Simulation summary

Compound, System, Functional, Remark, Transition level above valence band of In0.5Ga0.5As (+2/+1) [eV], Transition level below conduction band of In0.5Ga0.5As (+2/+1) [eV], Transition level above valence band of amorphous Al2O3 (+2/+1) [eV], Transition level below conduction band of amorphous Al2O3 (+2/+1) [eV]
Ga on As's site near the interface of Al2O3 on cation-terminated In0.5Ga0.5As(001), "0.7 Å into the In0.5Ga0.5As from interface 2, the lower cation-terminated (001) face of In0.5Ga0.5As against Al2O3, at a site bonded to 2 Ga + 2 In", HSE, one site in one model; one charge is only metastable; includes a wider rearrangement of the stack; the defect moves or rebonds away from this site; not converged with the cell's size; this method missed its lab check, 0.64, -0.12, 2.57, 2.87